formula & space group & case & theory & remark & result & experimental value \\
\hline
GaN (gallium nitride) & - & mercury at the gallium position & G₀W₀@r²SCAN + r²SCAN relaxation energies & the host's gap may be too narrow; not converged with the cell's size; not checked against measurements & trap level E$_{t}$ − E$_{v}$ (0/-1) 0.85 eV & GaN (wurtzite, P63mc): defect level above the valence band 0.41 eV (for Hg, acceptor, Ga site, first of two levels) \\
low quartz (SiO$_{2}$) & - & silver at the silicon position, most favourable atomic arrangement for each defect charge & DD-r²SCAN & not checked against measurements & trap level E$_{t}$ − E$_{v}$ (-1/-2) 5.88 eV & - \\
β-Si3N4 & P63/m & Zn on Si's site & r²SCAN with HSE06 band edges & the host's gap may be too narrow & trap level E$_{t}$ − E$_{v}$ (0/-1) 1.04 eV; trap depth E$_{c}$ − E$_{t}$ (0/-1) 4.73 eV; trap level E$_{t}$ − E$_{v}$ (-1/-2) 1.73 eV; trap depth E$_{c}$ − E$_{t}$ (-1/-2) 4.04 eV & - \\
isolated Bi adatom on an unsupported 1T-SnS$_{2}$ monolayer & - & - & rev-vdW-DF2 & a shallow level, mostly set by the cell's size; depends on the cell's size; such values missed their lab check & trap level E$_{t}$ − E$_{v}$ (+1/0) 1.09 eV; trap depth E$_{c}$ − E$_{t}$ (+1/0) 0.40 eV; (+1/0) transition level referenced to vacuum -5.86 eV & - \\
AlAs (aluminum arsenide) & - & hydrogen interstitial, most favourable atomic arrangement for each defect charge & r2SCAN & not checked against measurements & trap level E$_{t}$ − E$_{v}$ (+1/-1) 0.81 eV; pressure coefficient of ε(+1/-1) − E$_{V}$ -31 meV/GPa; pressure coefficient of the depth of the (+1/-1) charge transition level below the conduction band edge 12 meV/GPa & - \\
Si2ON2 & Cmc21 & Ru on Si's site & G₀W₀@r²SCAN + r²SCAN relaxation energies & less sure for a partly filled d or f shell; an unsure finite-size correction; a charge may not be stable; the host's gap may be too narrow; not converged with the cell's size; not checked against measurements & trap level E$_{t}$ − E$_{v}$ (-2/-3) 5.66 eV & - \\
In$_{3}$AlAs$_{4}$ (indium aluminum arsenide) & No. 215 & molybdenum interstitial, alloy with ordered site occupancies & r²SCAN+rVV10 with HSE06 band edges & a lower state may be missing; spin-orbit coupling matters here, and is left out; less sure for a partly filled d or f shell & trap level E$_{t}$ − E$_{v}$ (+2/+1) 0.53 eV; trap depth E$_{c}$ − E$_{t}$ (+2/+1) 0.51 eV & - \\
c-BN & - & copper at the boron position, most favourable atomic arrangement for each defect charge & HSE06 & not checked against measurements & trap level E$_{t}$ − E$_{v}$ (0/-1) 1.88 eV; pressure coefficient of ε(0/-1) − E$_{V}$ 5 meV/GPa; pressure coefficient of the depth of the (0/-1) charge transition level below the conduction band edge -1 meV/GPa & - \\
anatase TiO$_{2}$ & - & bismuth at the titanium position & G₀W₀@r²SCAN + r²SCAN relaxation energies & spin-orbit coupling matters here, and is left out; the host's gap is unsure; not converged with the cell's size; not checked against measurements & trap level E$_{t}$ − E$_{v}$ (+1/-1) 2.31 eV & - \\
vanadium on Mo's site beside O on S's site in free-standing monolayer 2H-MoS2 & - & - & dielectric-dependent range-separated hybrid r²SCAN & such values missed their lab check & trap level E$_{t}$ − E$_{v}$ (+1/0) 0.14 eV; trap depth E$_{c}$ − E$_{t}$ (+1/0) 2.62 eV; (+1/0) transition level referenced to vacuum -6.52 eV; trap level E$_{t}$ − E$_{v}$ (0/-1) 1.16 eV; trap depth E$_{c}$ − E$_{t}$ (0/-1) 1.60 eV; (0/-1) transition level referenced to vacuum -5.50 eV & - \\
W monovacancy in 2% biaxially tensile-strained freestanding single-layer 2H-WSe$_{2}$ & - & - & r²SCAN+rVV10 + spin-orbit coupling & such values missed their lab check & trap level E$_{t}$ − E$_{v}$ (-1/-2) 1.52 eV; trap depth E$_{c}$ − E$_{t}$ (-1/-2) -0.36 eV; (-1/-2) transition level referenced to vacuum -3.64 eV & - \\
an adatom of Cu on free-standing monolayer 2H-WS2 & - & - & r²SCAN+rVV10 & such values missed their lab check & trap level E$_{t}$ − E$_{v}$ (+1/0) 1.23 eV; trap depth E$_{c}$ − E$_{t}$ (+1/0) 0.75 eV; (+1/0) transition level referenced to vacuum -4.72 eV; trap level E$_{t}$ − E$_{v}$ (0/-1) 2.35 eV; trap depth E$_{c}$ − E$_{t}$ (0/-1) -0.38 eV; (0/-1) transition level referenced to vacuum -3.60 eV & - \\
AlSb (aluminum antimonide) & - & tin at the aluminum position & HSE06 & spin-orbit coupling matters here, and is left out; a lower state may be missing; a charge may not be stable; this method missed its lab check & trap level E$_{t}$ − E$_{v}$ (+1/0) 1.47 eV; trap depth E$_{c}$ − E$_{t}$ (+1/0) 0.29 eV; trap level E$_{t}$ − E$_{v}$ (0/-1) 1.56 eV; trap depth E$_{c}$ − E$_{t}$ (0/-1) 0.19 eV & - \\
2H-MoTe2 & P63/mmc & Nb on Mo's site & HSE06 & may be too deep; less sure for a partly filled d or f shell; this method missed its lab check & trap level E$_{t}$ − E$_{v}$ (0/-1) 0.19 eV; trap depth E$_{c}$ − E$_{t}$ (0/-1) 1.02 eV & - \\
an adatom of H on free-standing monolayer GaS & - & - & dielectric-dependent range-separated hybrid r²SCAN & the same atoms are lower as another defect; such values missed their lab check & trap level E$_{t}$ − E$_{v}$ (+1/-1) 2.62 eV; trap depth E$_{c}$ − E$_{t}$ (+1/-1) 1.67 eV; (+1/-1) transition level referenced to vacuum -4.71 eV & - \\
MgO & Fm-3m & Gd on Mg's site & DD-RSH-CAM & the host's gap may be too wide; this method missed its lab check; 4f levels left out & trap level E$_{t}$ − E$_{v}$ (+1/0) 8.30 eV; trap depth E$_{c}$ − E$_{t}$ (+1/0) 0.22 eV & - \\
thallium interstitial in hydrogenated silicon nitride glass (SiN:H), 20 at.% hydrogen & - & mean of per-cell minimum-energy sites & HSE06 on r²SCAN geometries & not checked against measurements; the glass is a bond-switching model; the guest binds to a flaw of the glass in some cells & trap level E$_{t}$ − E$_{v}$ (+3/+1) 1.10 eV; trap level E$_{t}$ − E$_{v}$ (+1/0) 3.55 eV & - \\
C & No. 227 & vacancy–vacancy complex (V$_{C}$–V$_{C}$), most favourable atomic arrangement for each defect charge & DD-r²SCAN & the spin is unsure & trap level E$_{t}$ − E$_{v}$ (-1/-2) 3.23 eV; pressure coefficient of ε(-1/-2) − E$_{V}$ -1 meV/GPa; pressure coefficient of the depth of the (-1/-2) charge transition level below the conduction band edge 6 meV/GPa & - \\
HfZrO$_{4}$ (hafnium zirconium oxide) & No. 65 & nitrogen at the oxygen position, occupying the 4g lattice site, which has 1 hafnium and 2 zirconium nearest neighbours at 2.10 Å on average & DD-RSH-CAM & this method missed its lab check & trap level E$_{t}$ − E$_{v}$ (0/-1) 2.76 eV; trap depth E$_{c}$ − E$_{t}$ (0/-1) 3.69 eV & - \\
monoclinic HfO2 & P21/c & F on O's site next to interstitial H, on the O site with 3 Hf neighbours at a mean 2.08 Å, net spin 0 μB at charge 0 and 1 μB at charge -1 & HSE06 & one charge is never the lowest (negative U) & trap level E$_{t}$ − E$_{v}$ (0/-1) 5.65 eV; trap depth E$_{c}$ − E$_{t}$ (0/-1) 0.07 eV & - \\
3C-SiC & F-43m & Hf on C's site & DD-RSH-CAM & spin-orbit coupling matters here, and is left out; less sure for a partly filled d or f shell; a charge may not be stable & trap level E$_{t}$ − E$_{v}$ (+4/+3) 0.29 eV; trap depth E$_{c}$ − E$_{t}$ (+4/+3) 2.16 eV; trap level E$_{t}$ − E$_{v}$ (+3/+2) 0.39 eV; trap depth E$_{c}$ − E$_{t}$ (+3/+2) 2.05 eV; trap level E$_{t}$ − E$_{v}$ (+2/+1) 1.67 eV; trap depth E$_{c}$ − E$_{t}$ (+2/+1) 0.78 eV & - \\
ZrSiO$_{4}$ & No. 141 & oxygen vacancy, most favourable atomic arrangement for each defect charge & r2SCAN & not checked against measurements & trap level E$_{t}$ − E$_{v}$ (+2/0) 2.47 eV; pressure coefficient of ε(+2/0) − E$_{V}$ -17 meV/GPa; pressure coefficient of the depth of the (+2/0) charge transition level below the conduction band edge 44 meV/GPa & - \\
rhombohedral AlLaO$_{3}$ & - & magnesium at the aluminum position, most favourable atomic arrangement for each defect charge & HSE06 & not checked against measurements & trap level E$_{t}$ − E$_{v}$ (+1/0) 0.22 eV & - \\
monoclinic ZrO2 & P21/c & Mn on Zr's site & HSE06 & less sure for a partly filled d or f shell; the carriers may be the host's own; a charge may not be stable; the host's gap may be too narrow; this method missed its lab check & trap level E$_{t}$ − E$_{v}$ (+3/+1) 0.69 eV; trap depth E$_{c}$ − E$_{t}$ (+3/+1) 4.57 eV & - \\
InAl3P4 & P-43m & Ag on Al's site, an ordered alloy & r²SCAN with HSE06 band edges + a polaron self-interaction correction & less sure for a partly filled d or f shell; may be too deep; a charge may not be stable; the host's gap may be too narrow & trap level E$_{t}$ − E$_{v}$ (-1/-2) 1.39 eV; trap depth E$_{c}$ − E$_{t}$ (-1/-2) 1.01 eV & - \\
wurtzite CdSe & P63mc & P on Cd's site & r²SCAN+rVV10 with HSE06 band edges & spin-orbit coupling matters here, and is left out; a charge may not be stable; an unsure finite-size correction & trap level E$_{t}$ − E$_{v}$ (+3/+2) 0.23 eV; trap depth E$_{c}$ − E$_{t}$ (+3/+2) 1.35 eV & - \\
AlN (aluminum nitride) & - & germanium at the nitrogen position, total spin moment of 2 μB in the +3 charge state and 3 μB in the +2 charge state & r2SCAN & one charge is never the lowest (negative U); this method missed its lab check & trap level E$_{t}$ − E$_{v}$ (+3/+2) 0.28 eV; trap depth E$_{c}$ − E$_{t}$ (+3/+2) 4.62 eV & - \\
beta-Ga$_{2}$O$_{3}$ & No. 12 & oxygen–oxygen complex (O$_{i}$–O$_{i}$), most favourable atomic arrangement for each defect charge & DD-r²SCAN & not checked against measurements & trap level E$_{t}$ − E$_{v}$ (+2/0) 1.93 eV; pressure coefficient of ε(+2/0) − E$_{V}$ 5 meV/GPa; pressure coefficient of the depth of the (+2/0) charge transition level below the conduction band edge 40 meV/GPa & - \\
ferroelectric LiNbO3 & R3c & C on Nb's site & DD-RSH-CAM & this method missed its lab check & trap level E$_{t}$ − E$_{v}$ (+3/+2) 2.40 eV; trap depth E$_{c}$ − E$_{t}$ (+3/+2) 3.89 eV; trap level E$_{t}$ − E$_{v}$ (+2/-1) 2.41 eV; trap depth E$_{c}$ − E$_{t}$ (+2/-1) 3.89 eV & - \\
ZnInGaO$_{4}$ (zinc indium gallium oxide) & No. 160 & sodium at the zinc position & HSE06 & a lower state may be missing; the host's gap may be too narrow; not checked against measurements & trap level E$_{t}$ − E$_{v}$ (0/-1) 0.66 eV; trap depth E$_{c}$ − E$_{t}$ (0/-1) 2.40 eV & - \\
an extra In atom in hydrogenated amorphous silicon carbide (SiC:H) with 42% H & - & mean over cells' lowest sites & HSE06 on r²SCAN geometries & not checked against measurements; the glass is a bond-switching model & trap level E$_{t}$ − E$_{v}$ (+1/0) 1.99 eV & - \\
interstitial O in amorphous In-Ga-Zn oxide (In:Ga:Zn = 3:1:1) & - & at a site where it rests at charge 0 as a peroxide ion, with O bonded to Zn at 2.00 Å, In at 2.19 Å, In at 2.21 Å, and O bonded to In at 2.33 Å, In at 2.42 Å, Zn at 2.50 Å, In at 2.55 Å & HSE06 & a learned potential made the glass; not checked against measurements, and a related check on crystals missed; one site in one model & trap level E$_{t}$ − E$_{v}$ (0/-2) 1.40 eV & - \\